Computed values

MoRu₄Al₃ (#123) / r2SCAN / unit-cell parameter a 4.254 Å / lattice parameter c 6.032 Å
UNi₄In (#216), Ge dopant on an In site (Ge_In), 1 out of 4 / PBEsol / unit-cell parameter a 6.897 Å / mean dopant-site bond length (CN = 16) 2.870 Å / relative variation of the volume per atom -1.071 %
Ni3Si (Pm-3m), Al substituting for Ni, 1 in 24 / r2SCAN / unit-cell parameter a 3.477 Å / mean dopant-site bond length (CN = 12) 2.482 Å / relative variation of the volume per atom 1.064 %
Rb₂TeO₂F₄ (#87), Ba dopant on a Rb site (Ba_Rb), 1 out of 8 / r2SCAN / unit-cell parameter a 5.947 Å / lattice parameter c 9.653 Å / mean dopant-site bond length (CN = 8) 2.823 Å / relative variation of the volume per atom -1.010 %
W₃Al (#223), In dopant on an Al site (In_Al), 1 out of 8 / r2SCAN / unit-cell parameter a 4.995 Å / mean dopant-site bond length (CN = 12) 2.842 Å / relative variation of the volume per atom 1.080 %
Ga₂Se₅ (#87) / r2SCAN / unit-cell parameter a 7.415 Å / lattice parameter c 6.453 Å
LaPtBN (P4/nmm), Zr substituting for La, 1 in 8 / r2SCAN / unit-cell parameter a 3.808 Å / lattice parameter c 7.810 Å / mean dopant-site bond length (CN = 5) 2.436 Å / relative variation of the volume per atom -2.171 %
La₈As₃PS₄ (#166), Te dopant on a S site (Te_S) (site 2 of 2), 1 out of 8 / r2SCAN / unit-cell parameter a 8.601 Å / lattice parameter c 20.97 Å / mean dopant-site bond length (CN = 6) 3.164 Å / relative variation of the volume per atom 2.003 %
CdZn₅S₆ (#8) / r2SCAN / unit-cell parameter a 20.15 Å / b lattice parameter 3.851 Å / lattice parameter c 6.332 Å
Ba₂ZnBi₂ (#15), S dopant on a Bi site (S_Bi), 1 out of 12 / r2SCAN / unit-cell parameter a 10.26 Å / b lattice parameter 14.35 Å / lattice parameter c 7.137 Å / relative variation of the volume per atom -1.876 %
Ga₁₂Al₄P₄SiSb₁₁ (#44) / r2SCAN / unit-cell parameter a 8.401 Å / b lattice parameter 16.69 Å / lattice parameter c 11.92 Å
La₃CoBi (#166) / r2SCAN / unit-cell parameter a 7.517 Å / lattice parameter c 9.202 Å
Ni2AuIn2 (P3m1), Pt substituting for Au (6-fold site), 1 in 6 / r2SCAN / unit-cell parameter a 4.296 Å / lattice parameter c 10.54 Å / mean dopant-site bond length (CN = 6) 2.577 Å / relative variation of the volume per atom -0.596 %
zinc-blende MgTe, Au dopant on a Mg site (Au_Mg), 1 out of 27 / r2SCAN / unit-cell parameter a 6.460 Å / mean dopant-site bond length (CN = 4) 2.766 Å / relative variation of the volume per atom -0.285 %
HfAsO₄F (#12) / HSE06 / unit-cell parameter a 8.819 Å / b lattice parameter 6.673 Å / lattice parameter c 6.429 Å
KNa₂ (#194) / r2SCAN / unit-cell parameter a 7.456 Å / lattice parameter c 12.30 Å [experimental value: a = 7.5, c = 12.3 Å (MgZn2 type (C14))]
Mg₂Cd₃S₅ (#166) / r2SCAN / unit-cell parameter a 3.790 Å / lattice parameter c 46.48 Å / crystallographic density Dx 4.707 g/cm^3 / nearest-neighbor distance averaged over all atoms 2.663 Å / shortest interatomic distance d_min 2.631 Å
monoclinic Ba₂BiTaO₆, Nb dopant on a Bi site (Nb_Bi), 1 out of 4 / r2SCAN / unit-cell parameter a 10.41 Å / b lattice parameter 5.991 Å / lattice parameter c 6.073 Å / mean dopant-site bond length (CN = 6) 2.183 Å / relative variation of the volume per atom -2.480 %
V₆Ga₂C (#139) / r2SCAN / unit-cell parameter a 5.750 Å / lattice parameter c 6.926 Å
trigonal BaSi2 (P-3m1), Ca substituting for Ba, 16.7% Ca / r2SCAN / unit-cell parameter a 4.033 Å / lattice parameter c 5.311 Å / mean dopant-site bond length (CN = 6) 3.199 Å / relative variation of the volume per atom -2.441 %
NpSeO₅, N dopant on an O site (N_O) (site 3 of 3) in a sheet, doped with 10% nitrogen / PBEsol / unit-cell parameter a 4.167 Å / b lattice parameter 9.629 Å / z_max − z_min of the atomic positions 3.442 Å / average distance from the dopant site to its nearest neighbor 1.719 Å / areal strain based on area per atom -0.915 %
alpha-PbO2-type TiO₂, Cu dopant on a Ti site (Cu_Ti), doped with 6.25% copper / r2SCAN / unit-cell parameter a 4.539 Å / b lattice parameter 5.503 Å / lattice parameter c 4.888 Å / mean dopant-site bond length (CN = 6) 1.942 Å / relative variation of the volume per atom -0.451 %
TaIrAl (P-62m), Pt substituting for Ir (next to 6 Al, 2 Ir and 3 Ta), 1 in 9 / r2SCAN / unit-cell parameter a 7.447 Å / lattice parameter c 2.916 Å / mean dopant-site bond length (CN = 11) 2.716 Å / relative variation of the volume per atom 0.237 %
Ba2TiRuO6 (Fm-3m) / r2SCAN / unit-cell parameter a 7.993 Å
Au6AgIn2Sb (Cm), Sn substituting for In (10-fold site), 1 in 6 / r2SCAN / unit-cell parameter a 13.90 Å / b lattice parameter 4.664 Å / lattice parameter c 7.856 Å / mean dopant-site bond length (CN = 10) 3.059 Å / relative variation of the volume per atom 0.346 %
Fe2Co3 (I4/mmm), Ni substituting for Co (8-fold site), 1 in 15 / PBEsol / unit-cell parameter a 2.794 Å / lattice parameter c 13.96 Å / mean dopant-site bond length (CN = 8) 2.447 Å / relative variation of the volume per atom 0.038 %
ScZrPtPd (#216) / r2SCAN / unit-cell parameter a 6.630 Å / crystallographic density Dx 9.974 g/cm^3 / nearest-neighbor distance averaged over all atoms 2.871 Å / shortest interatomic distance d_min 2.871 Å
Sr₂PdCu₃Sn₄ (#115) / r2SCAN / unit-cell parameter a 4.596 Å / lattice parameter c 10.64 Å
La2Pd6Sn (P-3) / r2SCAN / unit-cell parameter a 5.802 Å / lattice parameter c 6.180 Å
CaTiF₆ (#12) / HSE06 / unit-cell parameter a 10.11 Å / b lattice parameter 5.837 Å / lattice parameter c 5.836 Å / crystallographic density Dx 2.385 g/cm^3 / nearest-neighbor distance averaged over all atoms 1.914 Å / lattice angle β of the conventional cell 125.3 °
MnFeSi₄ (#123), Pb dopant on a Si site (Pb_Si) (next to 4 Mn and 1 Si), 1 out of 36 / r2SCAN / unit-cell parameter a 2.732 Å / lattice parameter c 10.29 Å / mean dopant-site bond length (CN = 5) 2.589 Å / relative variation of the volume per atom 2.141 %
ScAuZnIn (#216) / r2SCAN / unit-cell parameter a 6.666 Å